DFT results

Crystal	Space group	System	Method	Remark	Result
ordered ZnS0.25Se0.75	I-42m	neutral Se_S center, cell size N_atoms = 32	HSE06	-	calculated largest energy gap near the Fermi level 2.616 eV; calculated highest occupied to lowest unoccupied eigenvalue gap 2.616 eV
In7GaTe4Se4	Pm	S_Te center (site 1 of 4), sublattice concentration 1/8	HSE06+D3(BJ)	-	calculated largest energy gap near the Fermi level 0.904 eV; calculated highest occupied to lowest unoccupied eigenvalue gap 0.904 eV
Rb3FeO3	C2/m	N substituting for O (5-fold site), 1 in 12	PBEsol	doubtful	calculated largest energy gap near the Fermi level 0.742 eV
AgZn2InTe4	I-42m	-	HSE06	-	calculated largest energy gap near the Fermi level 1.482 eV; calculated highest occupied to lowest unoccupied eigenvalue gap 1.482 eV